DFT results

Q: What does HSE06 give for TlAgSe2 [Pna21]?
A: The calculated E_g (direct) is 0.08 eV and the calculated band gap in the presence of spin-orbit coupling is 0.00 eV.
Measurements on TlAgSe2 (phase not stated) find a band gap of 0.7 eV.

Task: estimate the HSE06 result for ordered Sn0.5Ge0.5F2 [No. 4].
Answer: calculated E_g (direct) 5.17 eV and calculated band gap in the presence of spin-orbit coupling 4.60 eV

Q: What does HSE06 give for Ba2AlB4O9Cl [P42nm]?
A: The calculated E_g (direct) is 5.62 eV.

Q: What does HSE06 give for NO2SmTi [No. 4] (remark: 4f levels left out)?
A: The calculated E_g (direct) is 3.01 eV.

Task: estimate the HSE06 result for I2Mg3Te2 [No. 164].
Answer: calculated E_g (direct) 3.23 eV

Q: What does HSE06 give for O2Sr [No. 139]?
A: The calculated E_g (direct) is 4.59 eV, the ρ is 4.73 g/cm³ and the energy relative to the most stable decomposition products is 27 meV/atom.
Experiment gives it a density of 4.78 g/cm³.

Q: What does HSE06+D3 give for AgCdGaTe3 [Cm]?
A: The calculated E_g (direct) is 0.84 eV, the calculated band gap in the presence of spin-orbit coupling is 0.69 eV, the ρ is 6.07 g/cm³ and the energy relative to the most stable decomposition products is 24 meV/atom.

Task: estimate the HSE06 result for Ti2O2(SO4)(OH)2·2H2O [No. 15].
Answer: calculated E_g (direct) 5.14 eV

Task: estimate the HSE06 result for Cs3HI2 [No. 38].
Answer: calculated E_g (direct) 3.98 eV

Q: What does r2SCAN give for Ba2Ca3N6Si2 [No. 15]?
A: The calculated E_g (direct) is 2.42 eV.

Task: estimate the HSE06 result for Hf3O20Sn7 [No. 65].
Answer: calculated E_g (direct) 3.37 eV and calculated band gap in the presence of spin-orbit coupling 3.37 eV

Q: What does HSE06 give for HgMoTe2 [No. 187]?
A: The calculated E_g (direct) is 1.56 eV and the calculated band gap in the presence of spin-orbit coupling is 1.22 eV.

Task: estimate the HSE06 result for La2O4Zn [No. 139].
Answer: calculated E_g (direct) 2.96 eV and ρ 6.62 g/cm³

Task: estimate the HSE06 result for BLuMg2O5 [No. 55].
Answer: calculated E_g (direct) 6.25 eV

Task: estimate the HSE06 result for half-Heusler AsHfIr [No. 216].
Answer: calculated E_g (direct) 0.18 eV and calculated band gap in the presence of spin-orbit coupling 0.00 eV

Task: estimate the HSE06 result for IMg12SbTe10 [No. 25].
Answer: calculated E_g (direct) 2.50 eV and calculated band gap in the presence of spin-orbit coupling 2.38 eV

Task: estimate the HSE06 result for CaLuO4Y [No. 62].
Answer: calculated E_g (direct) 5.15 eV and calculated band gap in the presence of spin-orbit coupling 5.13 eV

Task: estimate the HSE06 result for Ba2TeS [R-3m].
Answer: calculated E_g (direct) 2.70 eV and calculated band gap in the presence of spin-orbit coupling 2.08 eV

Q: What does HSE06 give for Er2SrTe4 [No. 166] (remark: 4f levels left out)?
A: The calculated E_g (direct) is 2.44 eV and the calculated band gap in the presence of spin-orbit coupling is 1.47 eV.

Task: estimate the HSE06 result for CuGaSTe [No. 9].
Answer: calculated E_g (direct) 1.65 eV, calculated band gap in the presence of spin-orbit coupling 1.57 eV, ρ 5.30 g/cm³ and energy relative to the most stable decomposition products 39 meV/atom

Q: What does HSE06 give for CrFeO8Sr2 [No. 2]?
A: The calculated E_g (direct) is 3.41 eV.

Q: What does r2SCAN+U+rVV10 give for Ca4HfO6 [No. 167] (non-spin-polarized)?
A: The calculated E_g (direct) is 4.36 eV.

Task: estimate the HSE06 result for Cd2Ga2S5 [No. 5].
Answer: calculated E_g (direct) 2.88 eV

Q: What does HSE06 give for Mo2O8Th [No. 126]?
A: The calculated E_g (direct) is 5.24 eV and the calculated band gap in the presence of spin-orbit coupling is 5.22 eV.